DFT results

amorphous InGaZnO4, In atom (bonded to 6 O at 2.11 to 2.49 Å), defect-free, quenched sample 1 / LAK on r2SCAN geometries (remark: such values missed their lab check, which had only other elements; a learned potential made the glass; the sign means little, as η is near 1) / ¹¹⁵In NQCC (C_Q): -156 MHz
glassy In2O3, In atom (bonded to 5 O and 1 H; to 6 O without the defect; 2.34 Å from the defect) at an O vacancy holding two H (charge +2; as one H on metal and a hydroxyl; the missing O was bonded to 4 In; nearest metals In at 1.9 Å, In at 2.2 Å, In at 2.3 Å, In at 2.5 Å and In at 3.7 Å) / HSE06 on r2SCAN geometries (remark: such values missed their lab check, which had only other elements; a learned potential made the glass) / ¹¹⁵In NQCC (C_Q): 295 MHz
amorphous indium gallium oxide with an atomic In:Ga ratio of 3:1, In atom (bonded to 5 O at 2.12 to 2.34 Å), non-defective cell, melt-quench realization 3 / LAK on r2SCAN geometries (remark: such values missed their lab check, which had only other elements; a learned potential made the glass) / ¹¹⁵In NQCC (C_Q): -176 MHz